{"formula": "ZnV2Se4", "sg": "C2/m", "case": "+1.5% biaxial strain in the (001) plane, other dimensions held", "xc": "BEEF-vdW", "DOS within ~0.2 eV of EF [states/eV per atom]": 0.517}
{"formula": "Au1 Nb4", "sg": "Fmmm", "xc": "BLYP", "DOS within ~0.2 eV of EF [states/eV per atom]": 0.890}
{"formula": "C1 Ca2 Ni6 Si1", "sg": "R-3m", "xc": "r2SCAN", "DOS within ~0.2 eV of EF [states/eV per atom]": 0.459}
{"formula": "MoCu5", "sg": "Cmmm", "xc": "LDA", "DOS within ~0.2 eV of EF [states/eV per atom]": 0.522}
{"formula": "RhAg2Cu2Al5", "sg": "Cm", "xc": "LDA", "DOS within ~0.2 eV of EF [states/eV per atom]": 0.284}
{"formula": "Y2AsBi", "sg": "P4/mmm", "xc": "HSE06", "DOS within ~0.2 eV of EF [states/eV per atom]": 0.066}
{"formula": "Mg1 Nd1 Ni2 P2", "sg": "P-3m1", "xc": "PBEsol+SOC", "DOS within ~0.2 eV of EF [states/eV per atom]": 1.032, "largest on-site spin moment [μB]": 2.895, "maximum magnitude of the site-projected orbital moment [μB]": 1.979}
{"formula": "tantalum(IV) sulfide", "sg": "R-3m", "case": "shear strain of +1.5% between the [11-20] and [0001] directions", "xc": "r²SCAN+D3(BJ)", "DOS within ~0.2 eV of EF [states/eV per atom]": 0.503, "average vF [10⁵ m/s]": 5.323, "strain energy per atom [meV atom⁻¹]": 0.132, "shear stress τ [GPa]": 0.137}